| Crystal | Case | Method | Remark | Mixing energy relative to isostructural WMoSe₃Te and WMoSe₃S sheets [meV atom⁻¹] |
|---|---|---|---|---|
| W2Mo2Se6TeS | sheet | DFT-PBE | doubtful: it includes the strain energy of another functional's geometry | -2.472 |